Simulation summary

amorphous ternary oxide containing gallium and zinc in a mole ratio of 2 to 1, H atom (neighbours Ga at 1.59 Å (which has 3 O), Ga at 1.99 Å (4 O); nearest O at 2.59 and 2.62 Å) at an O vacancy holding one H (charge +1; as H on metal; the missing O was bonded to 2 Ga and 1 Zn; nearest metals Ga at 1.6 Å, Zn at 2.4 Å, Ga at 2.4 Å, Ga at 3.1 Å and Ga at 3.1 Å); LAK on r2SCAN geometries (remark: such values missed their lab check, which had only other elements; a learned potential made the glass); NQCC C_Q for ²H: 0.076 MHz; electric-field-gradient (EFG) asymmetry η: 0.27
non-crystalline In–Ga–Zn oxide with [In]:[Ga]:[Zn] = 2:1:3, Zn atom (bonded to 4 O at 1.87 to 2.08 Å), defect-free, melt-quenched sample 4; r2SCAN meta-GGA (remark: such values missed their lab check; a learned potential made the glass; the sign means little, as η is near 1); ⁶⁷Zn C_Q: -26.5 MHz; electric-field-gradient (EFG) asymmetry η: 0.93
non-crystalline In–Ga–Zn oxide with [In]:[Ga]:[Zn] = 4:2:3, Ga atom (with a share of the trapped electrons; neighbours O at 1.84, 1.90 and 2.02 Å; nearest metal Zn at 2.50 Å; 1.49 Å from the defect) at an O vacancy (charge 0; the missing O was bonded to 1 In, 1 Ga and 2 Zn; nearest metals Ga at 1.5 Å, Zn at 1.7 Å, Zn at 2.1 Å, In at 2.4 Å and Zn at 3.4 Å); r2SCAN meta-GGA (remark: a learned potential made the glass); gain ΔNs in sphere-integrated s-state occupation, referenced to the same atom in the defect-free system: 0.11
reaction Ir(cod)(Cp)* → Ir(Cp)* + cod* on Ir(211), cod: 1,5-cyclooctadiene; harmonic transition-state theory on r2SCAN+rVV10//rev-vdW-DF2 (remark: the same calculation in rev-vdW-DF2 missed its lab check on barriers; an adsorbate's ring lies on the surface, and has nearly left its metal; the barrier may be far too high, as the path may not begin at the reactant's lowest pose; only an estimate, as no saddle converged); log10(k1/s⁻¹), forward step, T = 200 °C: -35.8; log10(k1/s⁻¹), forward step, T = 300 °C: -26.8; log10(k1/s⁻¹), forward step, T = 400 °C: -20.5
amorphous In-Ga-Zn oxide (In:Ga:Zn = 3:1:1), Ga atom (neighbours O at 1.81, 1.83, 1.89 and 1.91 Å; nearest metal Ga at 2.63 Å; 2.86 Å from the defect) at an O vacancy (charge +2; the missing O was bonded to 2 In, 1 Ga and 1 Zn; nearest metals Zn at 2.3 Å, In at 2.5 Å, In at 2.7 Å, Ga at 2.9 Å and In at 3.1 Å); r2SCAN meta-GGA (remark: such values missed their lab check; a learned potential made the glass; the sign means little, as η is near 1); nuclear quadrupole coupling constant C_Q of ⁷¹Ga: -24.8 MHz; electric-field-gradient (EFG) asymmetry η: 0.95
a free-standing (001) film of 6 cation layers cut from monoclinic (P21/c) ZrO2, 2×1 cell, bare, doped with 1 N for O and 1 F for O per 54 Å² cell, dopants in the second cation layer; one-shot HSE06 on r2SCAN+rVV10 orbitals and geometries (remark: not checked against measurements); solution energy of N taking up HF and NH₃ and giving off H₂O: 1.668 eV per N
MgO, Sc–vacancy complex (Sc_Mg–V_O), charge 0, spin 1/2, about C2v symmetry, nucleus: Mg with 5 O at 2.07 to 2.14 Å, 2.93 Å from the atom with the most spin, mean of 2 alike; DD-PBE0 on HSE06 geometries (remark: the isotropic part lacks core polarization); ²⁵Mg isotropic hyperfine coupling constant: -19.0 MHz; anisotropic ²⁵Mg hyperfine coupling constant b (A∥ = a + 2b): -1.41 MHz
hydrogen outdiffusion at the molybdenum (111) surface, without tunnelling corrections, from the most favourable site 2.15–4.3 Å deep to the most favourable one in the first 2.15 Å below the surface, 1.9 H atoms/nm²; BEEF-vdW + harmonic transition-state theory on rescaled rev-vdW-DF2 geometries and vibrations (remark: the same calculation in rev-vdW-DF2 missed its lab check); base-10 logarithm of the rate constant in s⁻¹ at 200 °C: 10.8; base-10 logarithm of the rate constant in s⁻¹ at 300 °C: 11.2; base-10 logarithm of the rate constant in s⁻¹ at 400 °C: 11.5
the reaction cyclo[C(CH3)(NCH3)N(CH3)SiH]* → cyclo[C(CH3)(NCH3)N(CH3)Si]* + H* on Co(0001); r2SCAN+rVV10//rev-vdW-DF2 (remark: the same calculation in rev-vdW-DF2 missed its lab check; no saddle was found on the path; the top lies below the separated reactants or products); Ea along the proposed path (from the adsorbed reactant): -0.01 eV
the reaction N2H4* → NH2NH* + H* on Ru(0001) precovered with 1.3 dmpd per nm², 1.59 nm² cell, dmpd: 2,4-dimethylpentadienyl; RPBE//rev-vdW-DF2; forward barrier Ea,fwd, referenced to the adsorbed reactant: 0.86 eV; activation barrier for the back reaction starting from separately adsorbed products: 1.44 eV
amorphous InGaZnO4 with 6.9 OH per nm², band of the symmetric Si-Cl stretch of Cl bonded to Si (mixed with the skeletal bend at Si bonded to two Cl, O and Si; Si-Si stretch of Si bonded to three Cl and Si; the 3rd highest in wavenumber of 3 such; one mode per cell) at the reacting site after the step O-H* + Si2Cl6 → O-Si(SiCl3)Cl2* + HCl (SiCl3 = trichlorosilyl), 1.2 nm² cell; r2SCAN+rVV10 (remark: such values missed their lab check in r2SCAN+rVV10; one small patch, and a learned potential made the glass; the product may have lower forms); harmonic frequency: 366 cm⁻¹; vibrational wavenumber in the harmonic approximation with hydrogen exchanged for deuterium: 366 cm⁻¹
one Rh adatom at the triangular-microfaceted B step of the Au(111) surface; transition-state theory on PBEsol with r2SCAN+rVV10's prefactor (remark: the same calculation in r2SCAN+rVV10 missed its lab check on barriers; the adatom is metastable, as it's lower once it enters or rearranges the surface; functionals disagree on its spin); hop frequency per pathway along the bottom of the step at 25 °C: 160 s⁻¹; hop frequency per pathway along the bottom of the step at 100 °C: 18000 s⁻¹; hop frequency per pathway along the bottom of the step at 250 °C: 3.8e+06 s⁻¹; hop frequency per pathway along the bottom of the step at 400 °C: 7.4e+07 s⁻¹
reaction Ni(cyclo[CCHCHCHCH])(Cp)* → Ni(Cp)* + cyclo[CCHCHCHCH]* on Al-terminated Ni2Al3(10-11); harmonic transition-state theory on rev-vdW-DF2 (remark: this method missed its lab check on barriers; the barrier may be too low, as DFT didn't follow the whole path); log10(k1/s⁻¹), forward step, T = 200 °C: 10.5; log10(k1/s⁻¹), forward step, T = 300 °C: 11.1; log10(k1/s⁻¹), forward step, T = 400 °C: 11.5; log10 of the reverse reaction rate per site in s⁻¹ at unit coverages and 300 °C: 4.5
Si, Bi–N complex (Bi_Si–Nᵢ), charge +1, spin 1/2, about Cs symmetry, nucleus: Bi with 4 Si at 2.64 to 2.77 Å, part of the defect, 3.38 Å from the atom with the most spin; r2SCAN on HSE06 geometries (remark: sensitive to the k-mesh); net spin within the atom's Voronoi cell: 0.050 electrons
bare Si0.5Ge0.5(100), with buckled dimers (p(2×2)), etch step (*Ge)(*GeCl)(*Si)SiCl → (*Ge)(*Si)SiCl2 + *Ge (Cl moving from its neighbour; once the site has reacted with 1 Cl2), 1.22 nm² cell; RPBE//r2SCAN+rVV10 (remark: not checked against measurements; one random arrangement of the alloy); reaction energy: 1.21 eV
V_Ga close to the coherent Al₀.₂₅Ga₀.₇₅N/GaN(0001) heterointerface, Al₀.₂₅Ga₀.₇₅N strained to GaN, GaN side of interface 1, 3.6 Å in, Ga-face GaN(0001) in contact with Al₀.₂₅Ga₀.₇₅N, bonded to 4 N, EF at VBM of GaN, against α-Ga; r2SCAN meta-GGA (remark: one site in one model; the defect moves or rebonds away from this site; includes a wider rearrangement of the stack; not checked against measurements); defect formation energy in charge state +4: 7.48 eV